Computed values

bare TiSi2(001) in the C54 phase, tricarbonyl(trimethylenemethane)ruthenium adsorbed on a full inhibitor layer of bis(dimethylamino)dimethylsilane (bound by SiMe2(NMe2)2 → SiC4H12N* + C2H6N*; 1.3 per nm²), less one molecule per cell,, lateral cell area: 1.57 nm² by r2SCAN+rVV10 (remark: the slab has a lower form) => shortest adsorbate–surface C–Si distance (C of the adsorbate, Si of the surface) 1.95 Å, shortest adsorbate–surface O–Ti distance (O of the adsorbate, Ti of the surface) 1.86 Å, vertical position of the precursor's Ru atom relative to the topmost non-hydrogen atom of the unperturbed layer, positive above -0.5 Å, sum of the Bader net atomic charges over the adsorbed molecule -2.52 e